First-principles data

| Formula | Case | Theory | Remark | Result |
|---|---|---|---|---|
| gaseous SiH3SiH | name: silylsilylene | G0W0@ωB97X-D3(BJ)//ωB97X-D3(BJ) | - | binding energy of occupied level 1, counted from the highest, with levels of like energy grouped 8.9 eV; binding energy of occupied level 2, counted from the highest, with levels of like energy grouped 11.0 eV; binding energy of occupied level 3, counted from the highest, with levels of like energy grouped 12.6 eV; binding energy of occupied level 4, counted from the highest, with levels of like energy grouped 16.0 eV; binding energy of occupied level 5, counted from the highest, with levels of like energy grouped 18.3 eV |
| gaseous SiHCl2 | name: dichlorosilyl radical | G0W0@ωB97X-D3(BJ)//ωB97X-D3(BJ) | not checked against measurements | binding energy of occupied level 1, counted from the highest, with levels of like energy grouped 9.2 eV; binding energy of occupied level 2, counted from the highest, with levels of like energy grouped 12.3 eV; binding energy of occupied level 3, counted from the highest, with levels of like energy grouped 12.6 eV; binding energy of occupied level 4, counted from the highest, with levels of like energy grouped 13.1 eV; binding energy of occupied level 5, counted from the highest, with levels of like energy grouped 13.5 eV; binding energy of occupied level 6, counted from the highest, with levels of like energy grouped 14.3 eV |
| gaseous SnEt3Cl | name: chlorotriethyltin | G0W0@ωB97X-D3(BJ)//ωB97X-D3(BJ) | - | binding energy of occupied level 1, counted from the highest, with levels of like energy grouped 9.7 eV |
| gaseous BMe2(NMe2) | name: (dimethylamino)dimethylborane | G0W0@ωB97X-D3(BJ)//ωB97X-D3(BJ) | - | binding energy of occupied level 1, counted from the highest, with levels of like energy grouped 9.3 eV; binding energy of occupied level 2, counted from the highest, with levels of like energy grouped 10.8 eV; binding energy of occupied level 3, counted from the highest, with levels of like energy grouped 12.2 eV; binding energy of occupied level 4, counted from the highest, with levels of like energy grouped 12.9 eV; binding energy of occupied level 5, counted from the highest, with levels of like energy grouped 13.3 eV; binding energy of occupied level 6, counted from the highest, with levels of like energy grouped 13.6 eV |
| gaseous GaCpMe | name: (cyclopentadienyl)(methyl)gallium | G0W0@ωB97X-D3(BJ)//ωB97X-D3(BJ) | not checked against measurements | binding energy of occupied level 1, counted from the highest, with levels of like energy grouped 6.9 eV; binding energy of occupied level 2, counted from the highest, with levels of like energy grouped 8.4 eV; binding energy of occupied level 3, counted from the highest, with levels of like energy grouped 8.7 eV; binding energy of occupied level 4, counted from the highest, with levels of like energy grouped 10.7 eV; binding energy of occupied level 5, counted from the highest, with levels of like energy grouped 11.5 eV; binding energy of occupied level 6, counted from the highest, with levels of like energy grouped 13.0 eV |
| gaseous MoBr2 | name: molybdenum dibromide | G0W0@ωB97X-D3(BJ)//ωB97X-D3(BJ) | not checked against measurements | binding energy of occupied level 1, counted from the highest, with levels of like energy grouped 8.6 eV; binding energy of occupied level 2, counted from the highest, with levels of like energy grouped 9.0 eV; binding energy of occupied level 3, counted from the highest, with levels of like energy grouped 9.7 eV; binding energy of occupied level 4, counted from the highest, with levels of like energy grouped 10.9 eV; binding energy of occupied level 5, counted from the highest, with levels of like energy grouped 11.0 eV; binding energy of occupied level 6, counted from the highest, with levels of like energy grouped 11.4 eV |
| gaseous SiF3(OCH2CF3) | name: trifluoro(2,2,2-trifluoroethoxy)silane | G0W0@ωB97X-D3(BJ)//ωB97X-D3(BJ) | - | binding energy of occupied level 1, counted from the highest, with levels of like energy grouped 12.9 eV; binding energy of occupied level 2, counted from the highest, with levels of like energy grouped 13.6 eV; binding energy of occupied level 3, counted from the highest, with levels of like energy grouped 15.6 eV; binding energy of occupied level 4, counted from the highest, with levels of like energy grouped 15.9 eV; binding energy of occupied level 5, counted from the highest, with levels of like energy grouped 16.1 eV; binding energy of occupied level 6, counted from the highest, with levels of like energy grouped 16.5 eV |
| gaseous ZrO(OH)2 | name: dihydroxooxozirconium | G0W0@ωB97X-D3(BJ)//ωB97X-D3(BJ) | not checked against measurements | binding energy of occupied level 1, counted from the highest, with levels of like energy grouped 10.6 eV; binding energy of occupied level 2, counted from the highest, with levels of like energy grouped 10.9 eV; binding energy of occupied level 3, counted from the highest, with levels of like energy grouped 11.5 eV; binding energy of occupied level 4, counted from the highest, with levels of like energy grouped 12.1 eV; binding energy of occupied level 5, counted from the highest, with levels of like energy grouped 12.7 eV; binding energy of occupied level 6, counted from the highest, with levels of like energy grouped 16.5 eV |
| gaseous ReO2Cl3 | name: trichlorodioxorhenium | G0W0@ωB97X-D3(BJ)//ωB97X-D3(BJ) | not checked against measurements | binding energy of occupied level 1, counted from the highest, with levels of like energy grouped 11.1 eV; binding energy of occupied level 2, counted from the highest, with levels of like energy grouped 12.0 eV; binding energy of occupied level 3, counted from the highest, with levels of like energy grouped 12.1 eV; binding energy of occupied level 4, counted from the highest, with levels of like energy grouped 12.1 eV; binding energy of occupied level 5, counted from the highest, with levels of like energy grouped 12.5 eV; binding energy of occupied level 6, counted from the highest, with levels of like energy grouped 12.8 eV |
| gaseous CrO | name: chromium monoxide | G0W0@ωB97X-D3(BJ)//ωB97X-D3(BJ) | not checked against measurements | binding energy of occupied level 1, counted from the highest, with levels of like energy grouped 8.1 eV; binding energy of occupied level 2, counted from the highest, with levels of like energy grouped 8.2 eV; binding energy of occupied level 3, counted from the highest, with levels of like energy grouped 10.2 eV; binding energy of occupied level 4, counted from the highest, with levels of like energy grouped 11.0 eV; binding energy of occupied level 5, counted from the highest, with levels of like energy grouped 11.4 eV; binding energy of occupied level 6, counted from the highest, with levels of like energy grouped 11.7 eV |
| gaseous PO2F | name: fluorodioxophosphorus | G0W0@ωB97X-D3(BJ)//ωB97X-D3(BJ) | - | binding energy of occupied level 1, counted from the highest, with levels of like energy grouped 13.2 eV; binding energy of occupied level 2, counted from the highest, with levels of like energy grouped 13.7 eV; binding energy of occupied level 3, counted from the highest, with levels of like energy grouped 14.6 eV; binding energy of occupied level 4, counted from the highest, with levels of like energy grouped 15.4 eV; binding energy of occupied level 5, counted from the highest, with levels of like energy grouped 15.7 eV; binding energy of occupied level 6, counted from the highest, with levels of like energy grouped 17.6 eV |
| gaseous As2 | name: diarsenic | G0W0@ωB97X-D3(BJ)//ωB97X-D3(BJ) | - | binding energy of occupied level 1, counted from the highest, with levels of like energy grouped 9.6 eV; binding energy of occupied level 2, counted from the highest, with levels of like energy grouped 10.1 eV; binding energy of occupied level 3, counted from the highest, with levels of like energy grouped 15.6 eV |
| gaseous TaOI | name: iodooxotantalum | G0W0@ωB97X-D3(BJ)//ωB97X-D3(BJ) | not checked against measurements; a ground state's spin is unsure | binding energy of occupied level 1, counted from the highest, with levels of like energy grouped 8.0 eV; binding energy of occupied level 2, counted from the highest, with levels of like energy grouped 8.4 eV; binding energy of occupied level 3, counted from the highest, with levels of like energy grouped 10.2 eV; binding energy of occupied level 4, counted from the highest, with levels of like energy grouped 10.2 eV; binding energy of occupied level 5, counted from the highest, with levels of like energy grouped 10.5 eV; binding energy of occupied level 6, counted from the highest, with levels of like energy grouped 11.4 eV |
| gaseous Se(NEtMe)(OH) | name: (ethylmethylamido)(hydroxo)selenium | G0W0@ωB97X-D3(BJ)//ωB97X-D3(BJ) | - | binding energy of occupied level 1, counted from the highest, with levels of like energy grouped 8.7 eV; binding energy of occupied level 2, counted from the highest, with levels of like energy grouped 9.2 eV; binding energy of occupied level 3, counted from the highest, with levels of like energy grouped 11.1 eV; binding energy of occupied level 4, counted from the highest, with levels of like energy grouped 12.6 eV; binding energy of occupied level 5, counted from the highest, with levels of like energy grouped 12.8 eV; binding energy of occupied level 6, counted from the highest, with levels of like energy grouped 13.2 eV |
| gaseous tBu | name: tert-butyl radical | G0W0@ωB97X-D3(BJ)//ωB97X-D3(BJ) | not checked against measurements | binding energy of occupied level 1, counted from the highest, with levels of like energy grouped 7.4 eV; binding energy of occupied level 2, counted from the highest, with levels of like energy grouped 12.3 eV; binding energy of occupied level 3, counted from the highest, with levels of like energy grouped 13.3 eV; binding energy of occupied level 4, counted from the highest, with levels of like energy grouped 13.6 eV; binding energy of occupied level 5, counted from the highest, with levels of like energy grouped 13.8 eV; binding energy of occupied level 6, counted from the highest, with levels of like energy grouped 14.8 eV |
| gaseous InCl(OH) | name: chloro(hydroxo)indium | G0W0@ωB97X-D3(BJ)//ωB97X-D3(BJ) | not checked against measurements | binding energy of occupied level 1, counted from the highest, with levels of like energy grouped 9.0 eV; binding energy of occupied level 2, counted from the highest, with levels of like energy grouped 11.3 eV; binding energy of occupied level 3, counted from the highest, with levels of like energy grouped 11.5 eV; binding energy of occupied level 4, counted from the highest, with levels of like energy grouped 11.7 eV; binding energy of occupied level 5, counted from the highest, with levels of like energy grouped 12.5 eV; binding energy of occupied level 6, counted from the highest, with levels of like energy grouped 13.1 eV |
| gaseous GaHBr2 | name: dibromohydridogallium | G0W0@ωB97X-D3(BJ)//ωB97X-D3(BJ) | - | binding energy of occupied level 1, counted from the highest, with levels of like energy grouped 10.8 eV |
| gaseous MoO2(NMe2)2 | name: bis(dimethylamido)dioxomolybdenum | G0W0@ωB97X-D3(BJ)//ωB97X-D3(BJ) | not checked against measurements | binding energy of occupied level 1, counted from the highest, with levels of like energy grouped 8.5 eV; binding energy of occupied level 2, counted from the highest, with levels of like energy grouped 9.6 eV; binding energy of occupied level 3, counted from the highest, with levels of like energy grouped 10.5 eV; binding energy of occupied level 4, counted from the highest, with levels of like energy grouped 10.9 eV; binding energy of occupied level 5, counted from the highest, with levels of like energy grouped 11.8 eV; binding energy of occupied level 6, counted from the highest, with levels of like energy grouped 12.2 eV |
| gaseous Mg(NEtMe)2 | name: bis(ethylmethylamido)magnesium | G0W0@ωB97X-D3(BJ)//ωB97X-D3(BJ) | - | binding energy of occupied level 1, counted from the highest, with levels of like energy grouped 7.4 eV |
| gaseous Ga(acac) | name: (acetylacetonato)gallium | G0W0@ωB97X-D3(BJ)//ωB97X-D3(BJ) | - | binding energy of occupied level 1, counted from the highest, with levels of like energy grouped 8.5 eV |
| gaseous tBu-amd | name: the neutral radical of the N,N'-di-tert-butylacetamidinato ligand | G0W0@ωB97X-D3(BJ)//ωB97X-D3(BJ) | not checked against measurements | binding energy of occupied level 1, counted from the highest, with levels of like energy grouped 9.0 eV; binding energy of occupied level 2, counted from the highest, with levels of like energy grouped 9.3 eV; binding energy of occupied level 3, counted from the highest, with levels of like energy grouped 9.7 eV; binding energy of occupied level 4, counted from the highest, with levels of like energy grouped 10.5 eV; binding energy of occupied level 5, counted from the highest, with levels of like energy grouped 11.2 eV; binding energy of occupied level 6, counted from the highest, with levels of like energy grouped 11.7 eV |
| gaseous Rh(NMe2)3 | name: tris(dimethylamido)rhodium | G0W0@ωB97X-D3(BJ)//ωB97X-D3(BJ) | not checked against measurements | binding energy of occupied level 1, counted from the highest, with levels of like energy grouped 6.9 eV; binding energy of occupied level 2, counted from the highest, with levels of like energy grouped 7.3 eV; binding energy of occupied level 3, counted from the highest, with levels of like energy grouped 8.0 eV; binding energy of occupied level 4, counted from the highest, with levels of like energy grouped 8.8 eV; binding energy of occupied level 5, counted from the highest, with levels of like energy grouped 12.2 eV; binding energy of occupied level 6, counted from the highest, with levels of like energy grouped 12.2 eV |
| gaseous Y(tBu)Cl2 | name: (tert-butyl)dichloroyttrium | G0W0@ωB97X-D3(BJ)//ωB97X-D3(BJ) | not checked against measurements | binding energy of occupied level 1, counted from the highest, with levels of like energy grouped 8.2 eV; binding energy of occupied level 2, counted from the highest, with levels of like energy grouped 11.3 eV; binding energy of occupied level 3, counted from the highest, with levels of like energy grouped 11.5 eV; binding energy of occupied level 4, counted from the highest, with levels of like energy grouped 11.7 eV; binding energy of occupied level 5, counted from the highest, with levels of like energy grouped 12.1 eV; binding energy of occupied level 6, counted from the highest, with levels of like energy grouped 12.3 eV |
| gaseous La(NMe2)2(OH) | name: bis(dimethylamido)(hydroxo)lanthanum | G0W0@ωB97X-D3(BJ)//ωB97X-D3(BJ) | not checked against measurements | binding energy of occupied level 1, counted from the highest, with levels of like energy grouped 7.4 eV; binding energy of occupied level 2, counted from the highest, with levels of like energy grouped 7.8 eV; binding energy of occupied level 3, counted from the highest, with levels of like energy grouped 9.5 eV; binding energy of occupied level 4, counted from the highest, with levels of like energy grouped 10.0 eV; binding energy of occupied level 5, counted from the highest, with levels of like energy grouped 10.4 eV; binding energy of occupied level 6, counted from the highest, with levels of like energy grouped 10.7 eV |
| gaseous Mo(CO)(PMe3) | name: carbonyl(trimethylphosphine)molybdenum | G0W0@ωB97X-D3(BJ)//ωB97X-D3(BJ) | not checked against measurements | binding energy of occupied level 1, counted from the highest, with levels of like energy grouped 5.9 eV; binding energy of occupied level 2, counted from the highest, with levels of like energy grouped 6.3 eV; binding energy of occupied level 3, counted from the highest, with levels of like energy grouped 6.3 eV; binding energy of occupied level 4, counted from the highest, with levels of like energy grouped 6.6 eV; binding energy of occupied level 5, counted from the highest, with levels of like energy grouped 6.7 eV; binding energy of occupied level 6, counted from the highest, with levels of like energy grouped 6.9 eV |
| gaseous InMe2(OAc) | name: (acetato)dimethylindium | G0W0@ωB97X-D3(BJ)//ωB97X-D3(BJ) | - | binding energy of occupied level 1, counted from the highest, with levels of like energy grouped 9.8 eV |
| gaseous Ti(SH) | name: (sulfanyl)titanium | G0W0@ωB97X-D3(BJ)//ωB97X-D3(BJ) | not checked against measurements | binding energy of occupied level 1, counted from the highest, with levels of like energy grouped 6.8 eV; binding energy of occupied level 2, counted from the highest, with levels of like energy grouped 7.7 eV; binding energy of occupied level 3, counted from the highest, with levels of like energy grouped 7.7 eV; binding energy of occupied level 4, counted from the highest, with levels of like energy grouped 9.0 eV; binding energy of occupied level 5, counted from the highest, with levels of like energy grouped 9.2 eV; binding energy of occupied level 6, counted from the highest, with levels of like energy grouped 9.8 eV |
| gaseous WCl3Br2 | name: dibromotrichlorotungsten | G0W0@ωB97X-D3(BJ)//ωB97X-D3(BJ) | not checked against measurements | binding energy of occupied level 1, counted from the highest, with levels of like energy grouped 8.6 eV; binding energy of occupied level 2, counted from the highest, with levels of like energy grouped 10.4 eV; binding energy of occupied level 3, counted from the highest, with levels of like energy grouped 10.7 eV; binding energy of occupied level 4, counted from the highest, with levels of like energy grouped 11.2 eV; binding energy of occupied level 5, counted from the highest, with levels of like energy grouped 11.3 eV; binding energy of occupied level 6, counted from the highest, with levels of like energy grouped 11.6 eV |
| gaseous TiF2(OH) | name: difluoro(hydroxo)titanium | G0W0@ωB97X-D3(BJ)//ωB97X-D3(BJ) | not checked against measurements | binding energy of occupied level 1, counted from the highest, with levels of like energy grouped 9.0 eV; binding energy of occupied level 2, counted from the highest, with levels of like energy grouped 12.8 eV; binding energy of occupied level 3, counted from the highest, with levels of like energy grouped 14.6 eV; binding energy of occupied level 4, counted from the highest, with levels of like energy grouped 14.9 eV; binding energy of occupied level 5, counted from the highest, with levels of like energy grouped 15.6 eV; binding energy of occupied level 6, counted from the highest, with levels of like energy grouped 17.8 eV |
| gaseous PtOBr2 | name: dibromooxoplatinum | G0W0@ωB97X-D3(BJ)//ωB97X-D3(BJ) | not checked against measurements; a ground state's spin is unsure | binding energy of occupied level 1, counted from the highest, with levels of like energy grouped 10.0 eV; binding energy of occupied level 2, counted from the highest, with levels of like energy grouped 10.0 eV; binding energy of occupied level 3, counted from the highest, with levels of like energy grouped 10.2 eV; binding energy of occupied level 4, counted from the highest, with levels of like energy grouped 10.8 eV; binding energy of occupied level 5, counted from the highest, with levels of like energy grouped 11.0 eV; binding energy of occupied level 6, counted from the highest, with levels of like energy grouped 11.3 eV |
| gaseous SiH2(PMe3) | name: dihydrido(trimethylphosphine)silicon | G0W0@ωB97X-D3(BJ)//ωB97X-D3(BJ) | - | binding energy of occupied level 1, counted from the highest, with levels of like energy grouped 7.4 eV; binding energy of occupied level 2, counted from the highest, with levels of like energy grouped 10.2 eV; binding energy of occupied level 3, counted from the highest, with levels of like energy grouped 10.6 eV; binding energy of occupied level 4, counted from the highest, with levels of like energy grouped 12.7 eV; binding energy of occupied level 5, counted from the highest, with levels of like energy grouped 14.4 eV; binding energy of occupied level 6, counted from the highest, with levels of like energy grouped 14.9 eV |
| gaseous HfH2Cl | name: chlorodihydridohafnium | G0W0@ωB97X-D3(BJ)//ωB97X-D3(BJ) | not checked against measurements | binding energy of occupied level 1, counted from the highest, with levels of like energy grouped 7.8 eV; binding energy of occupied level 2, counted from the highest, with levels of like energy grouped 10.7 eV; binding energy of occupied level 3, counted from the highest, with levels of like energy grouped 11.6 eV; binding energy of occupied level 4, counted from the highest, with levels of like energy grouped 12.4 eV; binding energy of occupied level 5, counted from the highest, with levels of like energy grouped 13.5 eV; binding energy of occupied level 6, counted from the highest, with levels of like energy grouped 24.7 eV |